First-principles data

CH3OH(ads) → CH2OH(ads) + H(ads) on Ir(111) at an O precoverage of 9.7 nm⁻², 1.03 nm² cell
functional: r2SCAN+rVV10//rev-vdW-DF2
remark: the same calculation in rev-vdW-DF2 missed its lab check on clean surfaces' barriers; the layer rearranges into a higher form than its reference, and a lower one may exist; the barrier may be too high, as the path starts above the reactants' lowest state; the search may have missed a lower arrangement of the layer
E_a from the adsorbed reactant: 1.41 eV
reverse activation energy relative to the separately adsorbed products: 0.79 eV

bare amorphous InGaZnO4, one impact of a neutral 25 eV Ar atom, incident along the normal, on a line that passes 1.57 Å from Ga 1.9 Å below the top and 1.76 Å from O 2.2 Å below the top, slab at 0 K
functional: r2SCAN molecular dynamics
remark: not checked against measurements; one trajectory, not a mean; a learned potential made the glass
relaxed depth of the Ar that stays, relative to the highest host atom, positive downward: 4.7 Å
distance from the Ar that stays to the nearest O atom (after relaxing): 2.73 Å
N_broken, slab bonds still broken between remaining atoms after relaxing: 2
new-bond count of the slab between retained atoms, after relaxing: 1